Simulation summary

We ran rev-vdW-DF2 on Mo(N(CH3)2)4 adsorbed on Mo(110) precovered with 5.7 CH3 per nm² (1.75 nm² cell) and found that its shortest bond from adsorbate Mo to surface Mo is 2.67 Å, its shortest bond from adsorbate N to surface Mo is 2.19 Å, its shortest bond from adsorbate H to surface Mo is 2.17 Å, its longest Mo-N bond length within the adsorbate is 2.20 Å and its longest C-N bond length within the adsorbate is 1.48 Å.